Simulation summary

| compound | space group | case | method | result |
|---|---|---|---|---|
| RhCr2N (11-20) | R3m, #160 | slab thickness = 6.7 Å | r2SCAN | magnetic moment 1.42 Bohr magnetons per atom |
| InScS2 | R-3m, #166 | Cd atom occupying an In lattice site (Cd_In), 1 out of 7 | HLE16 | net spin magnetic moment per cell 1 Bohr magnetons; maximum local spin moment 0.323 Bohr magnetons |
| InCuAu3 | P21/c, #14 | - | r²SCAN+SOC | density of states within about 0.4 eV of the Fermi energy 0.271 states/eV per atom |
| RuTi2 (100) | I4/mmm, #139 | slab thickness = 6.1 Å | HSE06 | calculated Eg 0.00 eV |